Computed values

With optB88-vdW//r²SCAN+rVV10, we obtain for the reaction O-H* + MoCl5 → O-MoCl4* + HCl at a full inhibitor layer of aniline (bound by aniline + OH* → C6H6N* + H2O; 3.9 per nm²), less one molecule per cell, on amorphous Ta2O5 with 4.7 OH per nm² (1.27 nm² cell) (remark: not checked against measurements; one patch of a glass that a learned potential made; the slab has a lower form) an E_TS relative to the separated reactants of -0.26 eV, a ΔE_TS, inhibited minus uninhibited surface, each at its best site of 1.85 eV, a ΔE_r for forming the adsorbed products from the non-interacting reactants of -0.69 eV and a ΔE_rxn (separated reactants → separated products) of -0.40 eV.
Calculations on the reaction [C2F3O2]* + Mo(CO)6 → [C2F3O2]Mo(CO)5* + CO at a full inhibitor layer of CF3COOH (bound by CF3COOH + NH2* → C2O2F3* + NH3; 3.4 per nm²), less one molecule per cell, on amorphous Si3N4 with surface densities of 4.3 NH2 and 4.3 NH per nm² (A = 1.16 nm² per cell) with ωB97M-V//r²SCAN+rVV10 (remark: not checked against measurements; its edge-sharing tetrahedra may be unusually reactive; one patch of a glass that a learned potential made; the slab has a lower form) yield an E_TS relative to the separated reactants of 0.71 eV, an activation barrier from the adsorbed state of 1.43 eV, a ΔE_r for forming the adsorbed products from the non-interacting reactants of 0.19 eV and a ΔE_rxn (separated reactants → separated products) of 0.44 eV.
With ωB97M-V//r²SCAN+rVV10, we obtain for the reaction acetone → C3H5O* + H* (as an enolate) on a-Al2O3 with a surface OH coverage of 7.2 per nm² (A = 1.11 nm² per cell) (remark: r2SCAN+rVV10 missed its lab check on barriers; a lower path may exist; one patch of a glass that a learned potential made; other bonds change too; the slab has a lower form) an E_TS relative to the separated reactants of 0.13 eV.
With optB88-vdW//r²SCAN+rVV10, we obtain for the reaction [C6H17NSi2]H* + Hf(NMe2)4 → [C6H17NSi2]Hf(NMe2)3* + HNMe2 (Hf(NMe2)4 = tetrakis(dimethylamido)hafnium) at a full inhibitor layer of hexamethyldisilazane (bound by SiMe3(NHSiMe3) → Si2C6H18N* + ½ H2; 1.9 per nm²) on clean Ru(0001) (A = 1.57 nm² per cell) (remark: not checked against measurements; other bonds change too) an E_TS relative to the separated reactants of -0.24 eV, an activation barrier from the adsorbed state of 0.59 eV, a ΔE_r for forming the adsorbed products from the non-interacting reactants of -1.10 eV and a ΔE_rxn (separated reactants → separated products) of -0.31 eV.
With r²SCAN+rVV10, we obtain for the reaction [C2H3O2]* + Hf(NMe2)4 → NMe2* + [C2H3O2]Hf(NMe2)3* (Hf(NMe2)4 = tetrakis(dimethylamido)hafnium) at a full inhibitor layer of acetic acid (bound by AcOH + OH* → C2H3O2* + H2O; 3.8 per nm²) on model Ru native oxide: disordered RuO2 overlayer on Ru(0001), 3.8 OH per nm² (A = 1.57 nm² per cell) (remark: not checked against measurements; from a constrained structure, not a true saddle; one patch of a glass that a learned potential made; other bonds change too) an E_TS relative to the separated reactants of -1.47 eV.
Calculations on the reaction [S]* + Hf(NEtMe)4 → NEtMe* + [S]Hf(NEtMe)3* (Hf(NEtMe)4 = tetrakis(ethylmethylamido)hafnium) at a full inhibitor layer of butanethiol (bound by BuSH → C4H9* + S* + ½ H2; 2.7 per nm²) on bare W(110) (1.48 nm² cell) with r²SCAN+rVV10 (remark: not checked against measurements; an unconfirmed saddle) yield an E_TS relative to the separated reactants of 0.69 eV and an activation barrier from the adsorbed state of 1.79 eV.
Calculations on the reaction Ru(PhEt)(Et-chd) → Ru(PhEt)* + Et-chd* (Ru(PhEt)(Et-chd) = (1-ethyl-1,4-cyclohexadiene)(ethylbenzene)ruthenium) at a full inhibitor layer of butanal (bound by butanal → C4H7O* + ½ H2; 5.6 per nm²) on clean TiN(100) (A = 1.78 nm² per cell) with r²SCAN+rVV10 (remark: not checked against measurements; from a constrained structure, not a true saddle; its electronic state is in doubt) yield an E_TS relative to the separated reactants of 5.09 eV, an activation barrier from the adsorbed state of 5.69 eV and a ΔE_TS, inhibited minus uninhibited surface, each at its best site of 4.98 eV.
Calculations on the reaction Hf(NMe2)4 → Hf(NMe2)3* + NMe2* (Hf(NMe2)4 = tetrakis(dimethylamido)hafnium) at a full inhibitor layer of butanethiol (bound by BuSH + OH* → C4H9S* + H2O; 4.1 per nm²), less one molecule per cell, on a-MoO3 with 4.1 OH/nm² (Mo native oxide model) (A = 1.46 nm² per cell) with rev-vdW-DF2//r²SCAN+rVV10 (remark: not checked against measurements; from a constrained structure, not a true saddle; one patch of a glass that a learned potential made) yield an E_TS relative to the separated reactants of -0.27 eV, an activation barrier from the adsorbed state of 0.60 eV and a ΔE_TS, inhibited minus uninhibited surface, each at its best site of 0.80 eV.